Simulation summary

4H-SiC, Si_C–Ti_Si center, 4H polytype, charge +1, spin 1/2, on the quasi-cubic site of C and the quasi-cubic site of Si, about C3v symmetry, nucleus: Si with 4 C at 1.88 to 2.00 Å, 6.66 Å from the atom with the most spin / r²SCAN on HSE06 geometries (remark: the isotropic part lacks core polarization) / Si-29 contact hyperfine constant: -17.4 MHz / axial component b of the ²⁹Si hyperfine tensor (A∥ = a + 2b): -2.74 MHz
alpha-quartz SiO2 (space group P3221), Hf on Si's site next to S on O's site, charge +1, spin 1/2, about C1 symmetry, nucleus: Si with 3 O at 1.60 Å and 1 S at 2.13 Å, 2.13 Å from the atom with the most spin / DD-PBE0 on HSE06 geometries (remark: the isotropic part lacks core polarization) / Si-29 contact hyperfine constant: 27.5 MHz / axial component b of the ²⁹Si hyperfine tensor (A∥ = a + 2b): 0.60 MHz